First-principles data

When interstitial Sn in Sr2Sn in Pnma is calculated with DD-RSH-CAM, the charge-state transition level (+2/+1) referenced to the VBM is 0.02 eV, the charge-state transition level (+2/+1) under the CBM is 0.53 eV, the charge-state transition level (+1/0) referenced to the VBM is 0.16 eV, the charge-state transition level (+1/0) under the CBM is 0.39 eV, the charge-state transition level (0/-1) referenced to the VBM is 0.49 eV and the charge-state transition level (0/-1) under the CBM is 0.06 eV.